Simulation summary

Au [#225] / r2SCAN / spectral position of the reflectivity minimum 420 nm / dip reflectance 40 %
Hf2PN [#194] / r2SCAN / spectral position of the reflectivity minimum 470 nm / dip reflectance 50 %
Co3GeSi2 [#191] / r2SCAN / spectral position of the reflectivity minimum 440 nm / dip reflectance 33 %
Am2Ta2O7 [#227] / r2SCAN / spectral position of the reflectivity minimum 640 nm / dip reflectance 8 %
Mg8PdBi2 [C2/m] / r2SCAN / spectral position of the reflectivity minimum 630 nm / dip reflectance 55 %
YCuGa2 [#63] / r2SCAN / spectral position of the reflectivity minimum 420 nm / dip reflectance 49 %
CaY3Ru2 [#123] / r2SCAN / spectral position of the reflectivity minimum 410 nm / dip reflectance 35 %
TiAgSn [#194] / r2SCAN / spectral position of the reflectivity minimum 500 nm / dip reflectance 45 %